Simulation summary

Q: What does DFT (r2SCAN) give for YRuIrSi2 [I-4m2]?
A: The mean interband ε2 from 800 to 2500 nm is 18.

Task: estimate the DFT (r2SCAN) result for SrLa2Ni [#160].
Answer: site moments (Sr) 0.07 μB and site moments (Ni) 0.05 μB

Task: estimate the DFT (r2SCAN) result for La2Pd6Al [#166].
Answer: plasma frequency 4.17 eV, rms Fermi velocity 5.98 ×10⁵ m/s, resistivity times mean free path 18.2 ×10⁻¹⁶ Ω m², lowest plasma frequency 3.52 eV, highest plasma frequency 5.25 eV and resistivity times mean free path along best axis 12.6 ×10⁻¹⁶ Ω m²

Task: estimate the r²SCAN+rVV10 result for K3DyAs2S8 [#15].
Answer: nearest neighbours (As–S) 2.13 Å, nearest neighbours (Dy–S) 2.76 Å and nearest neighbours (K–S) 3.12 Å

Task: estimate the r²SCAN+rVV10 result for Ba3Y4Te8 [#12].
Answer: states at Fermi level with spin-orbit coupling 0.32 per eV per atom

Task: estimate the DFT (r2SCAN) result for Sc2Mg3Hf2 [#65].
Answer: states at Fermi level with spin-orbit coupling 0.84 per eV per atom and cohesive energy with spin-orbit coupling 3.56 eV/atom

Task: estimate the r²SCAN with spin–orbit coupling result for MnVTe4 [#10].
Answer: magnetic anisotropy constant 1.51 MJ/m³, magnetic anisotropy energy 0.76 meV per magnetic atom, magnetic anisotropy field 11 T, magnetic hardness parameter 4.16, bound on the energy product 22 kJ/m³ and spin magnetisation 0.33 T

Task: estimate the DFT (r2SCAN) result for K4BiPu3O12 [I4/mmm].
Answer: net spin moment (with spin-orbit coupling) 4.71 μB per formula unit

Task: estimate the DFT (r2SCAN) result for Pd2TaAl [#123].
Answer: unscreened plasma energy of free electrons 6.29 eV, least unscreened plasma energy over polarisations 5.65 eV, lowest plasmon 17.39 eV, plasmonic quality −ε1/ε2 at 633 nm 0.52, sunlight absorbed by an opaque piece 37 % and daylight through a 10 nm film 39 %

Task: estimate the r²SCAN shifted to the HSE06 gap with spin–orbit coupling result for Sr2BiSbS5 [Cmc21].
Answer: refractive index at 589 nm (along a) 3.46, refractive index at 589 nm (along b) 3.09 and refractive index at 589 nm (along c) 3.68

Q: What does DFT (r2SCAN) give for LaSn4 [#74]?
A: The reflectance (450 nm) is 67 %, the reflectance (550 nm) is 70 %, the reflectance (633 nm) is 72 % and the reflectance (650 nm) is 73 %.

Task: estimate the DFT (r2SCAN) result for BaAuAl2 [#63].
Answer: quadrupole coupling size (Al) 6.85 MHz and highest NQR line (Al) 2.05 MHz